{"compound": "trigonal MgCdZnO3", "space_group": "P3m1, no. 156", "method": "r²SCAN", "remark": "doubtful", "harmonic mean of the directional hole effective masses [m₀]": 0.772}
{"compound": "monoclinic ZnSnSbP", "space_group": "Cc, no. 9", "method": "HSE06", "formation energy per atom [eV/atom]": -0.2}
{"compound": "Mg6Bi2N", "space_group": "Fm-3m", "method": "r²SCAN", "DOS near EF (about ±0.2 eV) [states/eV per atom]": 0.339}
{"compound": "trigonal ZrTi2S5Se", "space_group": "P3m1, no. 156", "method": "LDA", "DOS near EF (about ±0.2 eV) [states/eV per atom]": 0.187}